{"formula": "Pb5Sn2Se7", "sg": "Immm", "case": "neutral Se vacancy (site 4 of 4), 28-atom cell", "xc": "r²SCANh", "calculated max. energy gap near EF [eV]": 0.282, "calculated energy gap between occupied and unoccupied states [eV]": 0.282}
{"formula": "P5Tl", "sg": "#26", "case": "S on the P site (S_{P}) (site 4 of 8), on 1 of 20 sublattice sites", "xc": "DFT (r2SCAN)", "energy of substitution [eV]": 0.36}
{"formula": "GeMgO6Y2(11-20) slab", "sg": "#148", "case": "8.1 Å slab", "xc": "HISS", "calculated electronic band gap [eV]": 5.82}
{"formula": "AgTiZr(110) slab", "sg": "#107", "case": "8.7 Å slab", "xc": "v2-sregTM", "electron work function [eV]": 3.88}
{"formula": "Co3RhY2", "sg": "#166", "xc": "DFT (PBEsol)", "remark": "not the ground state", "bulk modulus K [GPa]": 115}
{"formula": "Cu2Ga2LaMg(10-10) slab", "sg": "#164", "case": "11.0 Å slab", "xc": "HISS", "remark": "doubtful: it includes the strain energy of another functional's geometry", "surface energy [J/m²]": 1.41}
{"formula": "ordered Bi2S2.5Se0.5(010) slab", "sg": "#12", "case": "8.1 Å slab", "xc": "DFT (r2SCAN)", "calculated electronic band gap [eV]": 1.00}
{"formula": "majindeite (Mg2Mo3O8)", "case": "Fe on the Mg site (Fe_{Mg}) (4-fold site), on 1 of 4 sublattice sites", "xc": "DFT (r2SCAN)", "remark": "doubtful: this method may have relaxed the cell to another structure than the given one", "maximum spin magnetic moment on a single atom [μ_B]": 3.647}